First-principles data

Calculations on F_O in the TiN(111)/a-HfO₂/TiN(111) stack with 5.2 excess O per nm² (1.9 Å from the electrode's outer plane at interface 1, at a site bonded to 1 Hf + 3 Ti, 8.6×10¹³ per cm²) with r2SCAN (remark: one site in one model; the defect moves or rebonds away from this site; includes a wider rearrangement of the stack; not checked against measurements) yield a formation energy with EF at the electrode Fermi level, relative to F₂ and O₂ molecules of -1.14 eV. Calculations on N on O's site in a stack of monoclinic ZrO₂(010) between TiN(001) electrodes with 5.5 more O per nm² (4.6 Å from the electrode's outer plane at interface 1, in the monoclinic ZrO2, at a site bonded to 3 Zr, 9.2×10¹³ per cm²) with r2SCAN (remark: one site in one model; not checked against measurements) yield a formation energy with EF at the electrode Fermi level, relative to N₂ and O₂ molecules of 4.01 eV. With HSE06, we obtain for N_O in orthorhombic Hf₀.₅Zr₀.₅O₂ between TiN(111) electrodes with 5.6 extra O per nm² (1.5 Å from the electrode's outer plane at interface 1, at a site bonded to 2 Hf + 3 Ti, 6.3×10¹³ per cm²) (remark: one site in one model; run without spin; not checked against measurements) a formation energy with EF at the electrode Fermi level, relative to N₂ and O₂ molecules of 1.49 eV.